Computed values

DFT (PBEsol) gives IrSn (Pm-3m) a formation energy from the elements of 0.1 eV/atom.